Computed values

a photodiode's simulation (drift-diffusion, with HSE06's gap and AMSET on r2SCAN's bands) gives orthorhombic Bi$_2$SiO$_5$ in Cmc2$_1$ (remark: for evenly absorbed light, since the calculation absorbs none) a photodiode 3 dB bandwidth of 3.51 GHz and a saturation photocurrent per unit area of 5800.2 A/cm².

PBEsol, from the optical spectrum gives Ti3Zn2Ga in Cmmm (wavelength: 555, thickness: 200) an intraband plasma energy ħω_p of 4.13 eV.

r2SCAN meta-GGA predicts that V2Ga5 in P4/mbm has a net spin moment of 0.00 μB per atom.

r2SCAN meta-GGA predicts that Al$_4$Fe$_5$Si in P4/mmm has a maximum on-site magnetic moment of 2.56 μB, a μ_0M_s of 0.26 T, an absolute spin polarisation at the Fermi level of 22 % and an energy by which FM order is favored over the best competing order of -43 meV per magnetic atom.

r2SCAN meta-GGA predicts that the (211) surface plane of alpha-ZrSi has a vacuum work function of 3.70 eV.

r2SCAN with the coupling to phonons gives Ru$_2$MgSc$_3$ in P4/mmm a Sommerfeld coefficient γ (r2SCAN, SOC-corrected where applicable) of 9.90 mJ/(mol K²).

r2SCAN+rVV10 gives HgBa$_2$I$_6$ in P2$_1$/c a K$_0$ of 21 GPa.

r2SCAN+U predicts that Mg2Mn3O8 in C2/m has an elastic shear modulus of 51 GPa and a Young modulus of 136 GPa.

r2SCAN meta-GGA gives MgZrN2 in P3m1 an enthalpy of formation of -1.52 eV/atom.

phonons alone in r2SCAN, at 300 K gives Hf5Ga2C3 in R-3m an electron mean free path λ at 300 K (r2SCAN) of 10.5 nm.

an optimally tuned hybrid (PBE-based) predicts that Sc$_2$Ba$_3$O$_5$Br$_2$ in I4/mmm has a tuned short-range Fock exchange fraction α of 24.0 % and a spread of the Wannier function used for tuning of 1.63 Å².

Meep, on r2SCAN with the gap of ABINIT's r2SCAN predicts that 4H-SiC (gap: own, wavelength: 248, period: 100, width: 30, height: 150) has a wire-grid PER at 248 nm of 7.2 dB and a transmission of the wire grid at 248 nm of 61 %.

the Boltzmann equation for a metal (r2SCAN, scaled by Ziman's formula, with PBEsol's spin-orbit correction) gives In$_4$BiTe$_3$ in I4/mmm a resistivity due to phonon scattering at 77 K, calculated with Ziman's formula of 5.45 μΩ·cm.

r2SCAN meta-GGA predicts that Fe$_3$Tc$_2$Si in I4$_1$/amd has an α$_{sol}$ (flat surface) of 38 %, a T$_{vis}$ (daylight, 200 nm thick film) of 0.00 %, a LSPR quality factor −ε′/ε″ (λ = 555 nm) of 0.00 and a reflectance (555 nm) of 60 %.

r2SCAN meta-GGA predicts that HfB$_{12}$ in Fm$\bar{3}$m has a K$_0$ of 242 GPa.

HSE06 hybrid DFT gives CrMg$_2$Y$_3$S$_8$ in R$\bar{3}$m a calculated lowest direct bandgap of 2.47 eV.